DFT results

Crystal & System & Functional & Remark & Result \\
\hline
MgO & Pd-on-Mg substitution (Pd_Mg), lowest-energy configuration for each charge state & hybrid DFT (HSE06) & not checked against measurements & relaxation volume (charge +1, Fermi level at the valence band top) 3.4 Å³; relaxation volume (charge +1, Fermi level at the conduction band bottom) 13.7 Å³ \\
NTi & Ru-on-Ti substitution (Ru_Ti) & DFT (r2SCAN) & not checked against measurements & relaxation volume 0.7 Å³; slope of the formation energy with tensile biaxial strain in the (001) plane -20 meV/%; slope of the formation energy with tensile strain under uniaxial stress along [100] -8 meV/% \\